Simulation summary

compound & space group & case & theory & result & observed \\
\hline
Ga2S3 (gallium sesquisulfide) & I4_1md, tetragonal & - & PBE0 & calculated VBM–CBM gap 4.40 eV & Ga2S3 (α): band gap 3.42 eV (77 K, transmission and reflectivity) \\
SrY2F8 & P4/mmm, tetragonal & - & PBEsol & volume per atom 15.2 Å³/atom & - \\
Fe3Co4Pd3 & P3m1, trigonal & - & EAM (force field) & elastic constant C44 43.62 GPa; Poisson's ratio (Hill) 0.354; longitudinal sound speed in the polycrystalline material 4.798 km/s; transverse sound velocity vt of the polycrystalline aggregate 2.282 km/s; θD^el 328.2 K & - \\
LiBa2CuO4 & P4/mmm, tetragonal & using the LiSr2CuO4 cell parameters & PBEsol & density of electronic states g(E) within roughly 0.2 eV on either side of the Fermi level 0.100 states/eV per atom; Voigt–Reuss–Hill shear modulus 66.49 GPa; isotropic Young's modulus in the Voigt–Reuss–Hill (VRH) scheme 175.6 GPa; elastic constant C11 263.2 GPa; elastic constant C12 94.40 GPa; elastic constant C13 127.5 GPa & - \\
CClN & Pmmn, orthorhombic & - & r2SCAN+D3(BJ) & formation energy per atom 0.26 eV per atom & - \\
PICl6 & P-42_1m, tetragonal & pressurized to 4 GPa & DD-RSH-CAM & calculated VBM–CBM gap 4.74 eV & - \\
Sr2CuPd3P4 & P-4m2, tetragonal & +1.5% biaxial strain parallel to (001) & r²SCAN & a-axis length 4.347 angstrom; lattice parameter c 9.630 angstrom; ρ_calc 6.224 g/cc; average nearest-neighbor distance 2.617 angstrom; shortest P–neighbor distance in the first coordination shell 2.434 angstrom; longest P–neighbour distance in the first coordination sphere 2.503 angstrom & - \\
CaAg6Ge2 & P4/mmm, tetragonal & +2% biaxial strain parallel to (001) & HSE12s & calculated VBM–CBM gap 0.00 eV & - \\
MnFeCo3PtNi2 & P2/m, monoclinic & - & PBEsol & volume per atom 11.4 Å³/atom & - \\
orthorhombic beryllium silicon nitride & Pna2_1, orthorhombic & [010] axis strained by -2.4%, remaining dimensions unchanged & HSE06@PBE & calculated VBM–CBM gap 6.32 eV & - \\
CsKGe2Sb2 & P3m1, trigonal & - & LAK & median of the optical transition energies 3.077 eV & - \\
Ti2PtSe6 & C2/m, monoclinic & pressurized to 6 GPa & r2SCAN+D3(BJ) & density of electronic states g(E) within roughly 0.2 eV on either side of the Fermi level 0.132 states/eV per atom & - \\
α-trilithium nitride & - & +2% biaxial strain parallel to (0001) & AM05 & calculated lowest direct bandgap 1.215 eV & - \\
Ta3W2Mo3 & Pmmm, orthorhombic & under biaxial strain of +2% in the (001) plane, other dimensions fixed & PBEsol & density of electronic states g(E) within roughly 0.2 eV on either side of the Fermi level 0.528 states/eV per atom; elastic strain energy 23.41 meV atom⁻¹; average in-plane stress (tensile positive) 11.34 GPa & - \\
LaGa6Al & P4/mmm & - & PBEsol & volume per atom 19.9 Å³/atom & - \\
Sr4Bi2O & I4mm, tetragonal & - & HSE06 & calculated lowest direct bandgap 1.638 eV & - \\
CsRbO8BrCl & R3m, rhombohedral & - & PBEsol & median of the optical transition energies 10.72 eV & - \\
ZrTi5AlP2 & Amm2, orthorhombic & - & PET-OMAD-S (machine-learned potential) & bulk modulus 129 GPa & - \\
Sc5MnPd4 & P4/mmm & no spin & PBEsol & calculated VBM–CBM gap 0.00 eV & - \\
In2Ga3As2Bi3 & Imm2 & +1.5% biaxial strain in the (001) plane & SOGGA & density of electronic states g(E) within roughly 0.2 eV on either side of the Fermi level 0.115 states/eV per atom & - \\
Cd6S2SeTe3 & P3m1, trigonal & +2% strain applied along the [0001] axis & r²SCAN & calculated VBM–CBM gap 0.44 eV & - \\
Hf2Cu2AlSiAs2 & P-4m2, tetragonal & - & PET-OMat-S (machine-learned potential) & bulk modulus 120 GPa & - \\
Ag5Al4 & P-1, triclinic & -0.75% strain applied along the [001] axis & r²SCAN & longest Ag–neighbour distance in the first coordination sphere 2.991 angstrom; mean lateral strain ε_lat 0.253 % & - \\
Ta8Mg & I4/mmm, tetragonal & - & r²SCAN & density of electronic states g(E) within roughly 0.2 eV on either side of the Fermi level 0.979 states/eV per atom & - \\